Calculated properties

- Mo (molybdenum) (Im-3m, No. 229), ordered substitutional alloy with Sn occupying 1/16 of the Mo sites, Mo15Sn (Pm-3m), neutral cell, [100] uniaxial tension with lateral and shear stresses relaxed: DFT (PBEsol) true tensile stress (at 1% tensile strain) 3.14 GPa, true tensile stress (at 2.5% tensile strain) 7.50 GPa, true tensile stress (at 5% tensile strain) 13.8 GPa, true tensile stress (at 7.5% tensile strain) 18.7 GPa, true tensile stress (at 10% tensile strain) 21.9 GPa, true tensile stress (at 12.5% tensile strain) 22.8 GPa
- SiO2 (silicon(IV) oxide) (P4_2/mnm, No. 136), rutile structure, uniaxial tensile stress along [001]: r2SCAN meta-GGA (remark: past the first instability in r2SCAN) true tensile stress (at 32.5% tensile strain) 63.6 GPa